H-elimination step cyclo[C(CHCH2)CHCHCHCH]* → cyclo[C(CHCH)CHCHCHCH]* + H* on a RuAl(110) slab with Al/Ru termination by harmonic transition-state theory on rev-vdW-DF2 (remark: this method missed its lab check on barriers) → log10(kf/s⁻¹) at 200 °C 11.6, log10(kf/s⁻¹) at 300 °C 11.9, log10(kf/s⁻¹) at 400 °C 12.1, log10 of the reverse rate coefficient in s⁻¹ per surface site at 300 °C, for unit coverages of the reacting species 8.9
reaction Rh(EtCp)(cod)* + O* → Rh(cyclo[C(CHCH3)CHCHCHCH])(cod)* + OH* on Rh(111) precovered with 7.6 O per nm², 1.57 nm² cell, cod: 1,5-cyclooctadiene by harmonic transition-state theory on r2SCAN+rVV10//rev-vdW-DF2 (remark: the same calculation in rev-vdW-DF2 missed its lab check on clean surfaces' barriers; includes a transfer of charge that depends on the cell, and is probably overstated; the layer has a lower arrangement that the search missed; the search may have missed a lower arrangement of the layer; a lower minimum lies just before the saddle; the slab's lower magnetic state isn't used; may be too fast, as any rise to the separated fragments isn't counted) → lg(kf/s⁻¹) at 200 °C, site-normalised, unit coverages 6.4, lg(kf/s⁻¹) at 300 °C, site-normalised, unit coverages 7.5, lg(kf/s⁻¹) at 400 °C, site-normalised, unit coverages 8.3
breakdown of IrCl(CO)3* into IrCl(CO)2* and CO* on an Ir(111) surface carrying a preadsorbed Zn layer of 15.5 atoms per nm², in-plane cell area 1.03 nm² by harmonic transition-state theory on RPBE//rev-vdW-DF2 (remark: it may split as it lands; the barrier may be too high, as the path starts above the reactants' lowest state; the path may rise further; only an estimate, as no saddle converged; may be too fast, as any rise to the separated fragments isn't counted; further bonds break past the saddle) → log10(kf/s⁻¹) at 200 °C 4.3, log10(kf/s⁻¹) at 300 °C 5.8, log10(kf/s⁻¹) at 400 °C 6.8
reaction HCl* → Cl* + H* on Al/Cu-terminated η2-CuAl(001) (axes b < c < a) by harmonic transition-state theory on optB88-vdW//rev-vdW-DF2 (remark: the same calculation in rev-vdW-DF2 missed its lab check on barriers) → log10(kf/s⁻¹) at 200 °C 12.2, log10(kf/s⁻¹) at 300 °C 12.2, log10(kf/s⁻¹) at 400 °C 12.2, log10 of the reverse rate coefficient in s⁻¹ per surface site at 300 °C, for unit coverages of the reacting species -3.1, log10 of the fraction of gas-phase collisions with the surface that lead to reaction at 300 °C -0.1
the reaction SiH3OCH(CH3)2* → CH3CH(CH3)O* + SiH3* on Si/Ti-terminated C54-TiSi2(131) (axes a < b < c) by harmonic transition-state theory on r2SCAN+rVV10//rev-vdW-DF2 (remark: the same calculation in rev-vdW-DF2 missed its lab check on barriers; no saddle, as the path falls straight to the products) → log10(kf/s⁻¹) at 200 °C 12.6, log10(kf/s⁻¹) at 300 °C 12.7, log10(kf/s⁻¹) at 400 °C 12.7, log10 of the reverse rate coefficient in s⁻¹ per surface site at 300 °C, for unit coverages of the reacting species 4.8, log10 of the fraction of gas-phase collisions with the surface that lead to reaction at 300 °C 0.0
WOF4(a) + Si(CH3)3(a) → WOF3(a) + SiF(CH3)3(a) on a W(110) surface by harmonic transition-state theory on optB88-vdW//rev-vdW-DF2 (remark: the same calculation in rev-vdW-DF2 missed its lab check on barriers; the path may rise further; a lower minimum lies just before the saddle; only an estimate, as no saddle converged; further bonds break past the saddle) → lg(kf/s⁻¹) at 200 °C, site-normalised, unit coverages 1.0, lg(kf/s⁻¹) at 300 °C, site-normalised, unit coverages 3.0, lg(kf/s⁻¹) at 400 °C, site-normalised, unit coverages 4.5
SiH2Cl2* → SiHCl2* + H* on F-precovered, Si-terminated tetragonal WSi2(112) (14.5 F/nm²), in-plane cell area 1.24 nm² by harmonic transition-state theory on rev-vdW-DF2 (remark: this method missed its lab check on clean surfaces' barriers; the surface itself rearranges; the layer rearranges into a lower form than its reference; the layer has a lower arrangement that the search missed; counts from the reactant's rearranged layer; may include a further rebuilding of the surface) → log10(kf/s⁻¹) at 200 °C -1.9, log10(kf/s⁻¹) at 300 °C 0.5, log10(kf/s⁻¹) at 400 °C 2.2
reaction HI* → H* + I* on Al-terminated γ-TiAl(110) precovered with 7.3 I per nm², in-plane cell area 1.37 nm² by harmonic transition-state theory on r2SCAN+rVV10//rev-vdW-DF2 (remark: the same calculation in rev-vdW-DF2 missed its lab check on clean surfaces' barriers; the surface itself rearranges; the layer rearranges into a lower form than its reference; the layer has a lower arrangement that the search missed; counts from the reactant's rearranged layer; the search may have missed a lower arrangement of the layer; may include a further rebuilding of the surface; the slab's lower magnetic state isn't used) → log10(kf/s⁻¹) at 200 °C 7.7, log10(kf/s⁻¹) at 300 °C 8.5, log10(kf/s⁻¹) at 400 °C 9.1
I elimination from adsorbed cyclo[CH(SiI3)CHCHCHCH] to cyclo[CH(SiI2)CHCHCHCH]* and I* on the tetragonal MoSi2(110) surface terminated by both Mo and Si by harmonic transition-state theory on RPBE//rev-vdW-DF2 (remark: an earlier saddle may be higher) → log10(kf/s⁻¹) at 200 °C 4.5, log10(kf/s⁻¹) at 300 °C 5.7, log10(kf/s⁻¹) at 400 °C 6.6, log10 of the reverse rate coefficient in s⁻¹ per surface site at 300 °C, for unit coverages of the reacting species -1.1, log10 of the fraction of gas-phase collisions with the surface that lead to reaction at 300 °C -2.9
reaction Cu(hfac)2* → Cu(CF3C(O)CC(CF3)O)(hfac)* + H* on Al-terminated θ-CuAl2(001) precovered with 10.9 H per nm², 1.83 nm² cell, hfac: hexafluoroacetylacetonate by harmonic transition-state theory on RPBE//rev-vdW-DF2 (remark: the surface itself rearranges; the layer rearranges into a higher form than its reference, and a lower one may exist; it may split as it lands; the barrier may be too high, as the path starts above the reactants' lowest state; a lower path, on which other bonds change too, may exist; may be too fast, as any rise to the separated fragments isn't counted; further bonds break past the saddle) → log10(kf/s⁻¹) at 200 °C -19.8, log10(kf/s⁻¹) at 300 °C -13.8, log10(kf/s⁻¹) at 400 °C -9.6
the reaction CH3C(CH2)NH2* → CH2C(CH2)NH2* + H* on Ni/Si-terminated NiSi(010) (axes b < a < c) by harmonic transition-state theory on RPBE//rev-vdW-DF2 (remark: a much lower path may exist) → log10(kf/s⁻¹) at 200 °C 0.4, log10(kf/s⁻¹) at 300 °C 2.8, log10(kf/s⁻¹) at 400 °C 4.4, log10 of the reverse rate coefficient in s⁻¹ per surface site at 300 °C, for unit coverages of the reacting species 3.3, log10 of the fraction of gas-phase collisions with the surface that lead to reaction at 300 °C -6.5
surface reaction CH3CH2I_ads → CH2CH2I_ads + H_ads on Ru(0001) with 2.9 × 10¹⁴ cm⁻² of preadsorbed PF3, in-plane cell area 1.02 nm² by harmonic transition-state theory on rev-vdW-DF2 (remark: this method missed its lab check on clean surfaces' barriers) → log10(kf/s⁻¹) at 200 °C 4.1, log10(kf/s⁻¹) at 300 °C 5.5, log10(kf/s⁻¹) at 400 °C 6.5
Al(CH3)3* dissociation to Al(CH3)2* + CH3* on Rh-precovered RhAl(110) (Al/Rh termination, 15.8 Rh adatoms nm⁻²), in-plane cell area 1.01 nm² by harmonic transition-state theory on RPBE//rev-vdW-DF2 (remark: a bond is so stretched that an adsorbate may be little more than its pieces; an adsorbed state may be short-lived; it may split as it lands; only an estimate, as no saddle converged; further bonds break past the saddle) → log10(kf/s⁻¹) at 200 °C 12.1, log10(kf/s⁻¹) at 300 °C 12.2, log10(kf/s⁻¹) at 400 °C 12.3
decomposition of surface-bound SiBr to Br* and Si* on Si-terminated Mo5Si3 (110) by harmonic transition-state theory on rev-vdW-DF2 (remark: this method missed its lab check on barriers) → log10(kf/s⁻¹) at 200 °C 4.7, log10(kf/s⁻¹) at 300 °C 6.1, log10(kf/s⁻¹) at 400 °C 7.1, log10 of the reverse rate coefficient in s⁻¹ per surface site at 300 °C, for unit coverages of the reacting species 3.9
RhCl3* → RhCl2* + Cl* step on RhSi(011) with Si termination, MnP prototype, axes b < a < c, and 20.2 Rh per nm² preadsorbed, in-plane cell area 1.58 nm² by harmonic transition-state theory on rev-vdW-DF2 (remark: this method missed its lab check on clean surfaces' barriers; an adsorbed state may be short-lived; it may split as it lands; the saddle is mainly another motion than the bond's breaking; may be too fast, as any rise to the separated fragments isn't counted) → log10(kf/s⁻¹) at 200 °C 10.4, log10(kf/s⁻¹) at 300 °C 10.8, log10(kf/s⁻¹) at 400 °C 11.0
elementary step CHC(O)CHC(O)O* + * → CC(O)CHC(O)O* + H* on Pt(111) by harmonic transition-state theory on rev-vdW-DF2 (remark: this method missed its lab check on barriers) → log10(kf/s⁻¹) at 200 °C 4.8, log10(kf/s⁻¹) at 300 °C 6.2, log10(kf/s⁻¹) at 400 °C 7.3, log10 of the reverse rate coefficient in s⁻¹ per surface site at 300 °C, for unit coverages of the reacting species 5.2
reaction HfH(cyclo[CCHCHCHCH])Cl* → HfH(cyclo[CCHCHCHCH])* + Cl* on Hf/N-terminated HfN(100) by harmonic transition-state theory on r2SCAN+rVV10//rev-vdW-DF2 (remark: the same calculation in rev-vdW-DF2 missed its lab check on barriers) → log10(kf/s⁻¹) at 200 °C 2.4, log10(kf/s⁻¹) at 300 °C 4.2, log10(kf/s⁻¹) at 400 °C 5.5, log10 of the reverse rate coefficient in s⁻¹ per surface site at 300 °C, for unit coverages of the reacting species 8.7
splitting of surface-bound CH2CHCH2 into surface-bound CH2CHCH and H on the Co/Si-terminated (100) face of CoSi already carrying 13.7 adsorbed silicon atoms per square nanometer, in-plane cell area 1.17 nm² by harmonic transition-state theory on r2SCAN+rVV10//rev-vdW-DF2 (remark: the same calculation in rev-vdW-DF2 missed its lab check on clean surfaces' barriers; the surface itself rearranges; the layer rearranges into a higher form than its reference, and a lower one may exist; the slab's lower magnetic state isn't used) → log10(kf/s⁻¹) at 200 °C -8.4, log10(kf/s⁻¹) at 300 °C -4.6, log10(kf/s⁻¹) at 400 °C -1.9, log10 of the reverse rate coefficient in s⁻¹ per surface site at 300 °C, for unit coverages of the reacting species -2.4
chlorine transfer from adsorbed SiClN(CH3)2 to the Si-terminated HfSi(210) surface (b < c < a setting) to form adsorbed SiN(CH3)2 by harmonic transition-state theory on rev-vdW-DF2 (remark: this method missed its lab check on barriers) → log10(kf/s⁻¹) at 200 °C 12.2, log10(kf/s⁻¹) at 300 °C 12.3, log10(kf/s⁻¹) at 400 °C 12.4, log10 of the reverse rate coefficient in s⁻¹ per surface site at 300 °C, for unit coverages of the reacting species 9.1
bond scission of adsorbed CH2C(C)CH2 that gives CH2CC* and CH2* on the Al-terminated (100) surface of NiAl by harmonic transition-state theory on optB88-vdW//rev-vdW-DF2 (remark: the same calculation in rev-vdW-DF2 missed its lab check on barriers) → log10(kf/s⁻¹) at 200 °C -4.7, log10(kf/s⁻¹) at 300 °C -1.4, log10(kf/s⁻¹) at 400 °C 0.8, log10 of the reverse rate coefficient in s⁻¹ per surface site at 300 °C, for unit coverages of the reacting species -1.6
EtCp elimination from Al(CH3CH(CH2)CH3)2(EtCp)* to Al(CH3CH(CH2)CH3)2* + EtCp* on the Al-terminated Ni2Al3(10-11) slab by harmonic transition-state theory on rev-vdW-DF2 (remark: this method missed its lab check on barriers; an adsorbate's ring lies on the surface, and has nearly left its metal) → log10(kf/s⁻¹) at 200 °C 10.9, log10(kf/s⁻¹) at 300 °C 11.2, log10(kf/s⁻¹) at 400 °C 11.5
reaction SiH3CH3* → CH3* + SiH3* on Ni-terminated δ-Ni2Si(100) (axes b < a < c) precovered with 2.9 PF3 per nm², in-plane cell area 1.05 nm² by harmonic transition-state theory on optB88-vdW//rev-vdW-DF2 (remark: the same calculation in rev-vdW-DF2 missed its lab check on clean surfaces' barriers; it may split as it lands; the barrier may be too high, as the path starts above the reactants' lowest state; the layer rearranges into a higher form than its reference, and a lower one may exist) → log10(kf/s⁻¹) at 200 °C -1.3, log10(kf/s⁻¹) at 300 °C 1.1, log10(kf/s⁻¹) at 400 °C 2.8
surface reaction N2O_ads → NO_ads + N_ads on Mo(110) with 10.7 × 10¹⁴ cm⁻² of preadsorbed CO, in-plane cell area 1.12 nm² by harmonic transition-state theory on r2SCAN+rVV10//rev-vdW-DF2 (remark: the same calculation in rev-vdW-DF2 missed its lab check on clean surfaces' barriers; an adsorbed state may be short-lived; the barrier may be too high, as the path starts above the reactants' lowest state) → log10(kf/s⁻¹) at 200 °C 5.1, log10(kf/s⁻¹) at 300 °C 6.6, log10(kf/s⁻¹) at 400 °C 7.6
the reaction MoI4* + Si* → MoI3* + SiI* on Si-terminated Mo3Si(110) precovered with 17.7 Si per nm², 1.35 nm² cell by harmonic transition-state theory on r2SCAN+rVV10//rev-vdW-DF2 (remark: the same calculation in rev-vdW-DF2 missed its lab check on clean surfaces' barriers; the surface itself rearranges; the search may have missed a lower arrangement of the layer; the path may rise further; only an estimate, as no saddle converged) → lg(kf/s⁻¹) at 200 °C, site-normalised, unit coverages 5.3, lg(kf/s⁻¹) at 300 °C, site-normalised, unit coverages 6.6, lg(kf/s⁻¹) at 400 °C, site-normalised, unit coverages 7.5, log10 of the reverse rate coefficient in s⁻¹ per surface site at 300 °C, for unit coverages of the reacting species -7.4
CH3C(C)CH3–H bond-breaking step CH3C(CH)CH3* → CH3C(C)CH3* + H* on Al-terminated D023-ZrAl3(110) by harmonic transition-state theory on RPBE//rev-vdW-DF2 → log10(kf/s⁻¹) at 200 °C 2.4, log10(kf/s⁻¹) at 300 °C 4.2, log10(kf/s⁻¹) at 400 °C 5.5, log10 of the reverse rate coefficient in s⁻¹ per surface site at 300 °C, for unit coverages of the reacting species 8.8
reaction Ni(tmeda)Cl* → NiCl* + tmeda* on Ni(111), tmeda: tetramethylethylenediamine by harmonic transition-state theory on optB88-vdW//rev-vdW-DF2 (remark: the same calculation in rev-vdW-DF2 missed its lab check on barriers; only an estimate, as no saddle converged) → log10(kf/s⁻¹) at 200 °C -0.3, log10(kf/s⁻¹) at 300 °C 2.0, log10(kf/s⁻¹) at 400 °C 3.7, log10 of the reverse rate coefficient in s⁻¹ per surface site at 300 °C, for unit coverages of the reacting species 9.0
reaction SiH3CH3* → CH3* + SiH3* on Si-terminated CoSi2(111) precovered with 1.3 iPr-amd per nm², 1.49 nm² cell, iPr-amd: N,N'-diisopropylacetamidinate by harmonic transition-state theory on rev-vdW-DF2 (remark: this method missed its lab check on clean surfaces' barriers) → log10(kf/s⁻¹) at 200 °C -8.1, log10(kf/s⁻¹) at 300 °C -4.9, log10(kf/s⁻¹) at 400 °C -2.6, log10 of the reverse rate coefficient in s⁻¹ per surface site at 300 °C, for unit coverages of the reacting species -7.2, log10 of the reactive uptake coefficient at 300 °C, excluding site blocking by the layer -17.4
H2* dissociation to 2 H* on NiSi2(111) (Si-terminated, 9.5 Cl/nm² precoverage), in-plane cell area 1.15 nm² by harmonic transition-state theory on RPBE//rev-vdW-DF2 (remark: the surface itself rearranges; DFT didn't follow the whole path) → log10(kf/s⁻¹) at 200 °C -2.9, log10(kf/s⁻¹) at 300 °C -0.7, log10(kf/s⁻¹) at 400 °C 0.9, log10 of the reverse rate coefficient in s⁻¹ per surface site at 300 °C, for unit coverages of the reacting species 3.7, log10 of the reactive uptake coefficient at 300 °C, excluding site blocking by the layer -13.0
reaction SiN(CH3)2* → N(CH3)2* + Si* on Ru/Si-terminated CsCl-type RuSi(110) precovered with 14.4 Si per nm², in-plane cell area 0.97 nm² by harmonic transition-state theory on rev-vdW-DF2 (remark: this method missed its lab check on clean surfaces' barriers; the surface itself rearranges) → log10(kf/s⁻¹) at 200 °C 3.9, log10(kf/s⁻¹) at 300 °C 5.4, log10(kf/s⁻¹) at 400 °C 6.4